Computed values

formula, space group, system, theory, volume per atom [Å^3/atom]
In2Ga3As2Sb3, No. 160, -0.5% equibiaxial strain in (10-10), PET-OMAD-S (machine-learned potential), 28.3
NbIr2Al, Fm-3m, -, r2SCAN+rVV10, 15.2
W3Se2Te4, No. 187, uniaxial [0001] strain of -2.4%, LDA, 22.8
TaHfWMo, No. 99, -, r2SCAN+SOC, 17.5